Crystal  Space group  Theory  Result
Br6 Ge1 Rb1 V1  P312  r²SCAN+U+rVV10  avg. spin mag. moment per V (own + induced) 2 μ_B
F4 Ga1 V1  C2/c  r²SCAN+U  avg. spin mag. moment per V (own + induced) 2 μ_B
F6 Ge1 Pd1  R-3  r2SCAN meta-GGA  avg. spin mag. moment per Pd (own + induced) 2 μ_B
F5 Fe1 Rb2  Pnma  r²SCAN+U  avg. spin mag. moment per Fe (own + induced) 5 μ_B
In1 Ni1 Ti1  P-62m  r2SCAN meta-GGA  avg. spin mag. moment per Ti (own + induced) 0.41 μ_B
Ga2 Mn1 O8 Te1  Cmmm  r²SCAN+U  avg. spin mag. moment per Mn (own + induced) 3 μ_B
Ni1 O6 Pa2  Pnnm  r²SCAN+U  avg. spin mag. moment per Ni (own + induced) 2 μ_B
La4 Mn1 O1 Se6  P6_3mc  r2SCAN meta-GGA  avg. spin mag. moment per Mn (own + induced) 5 μ_B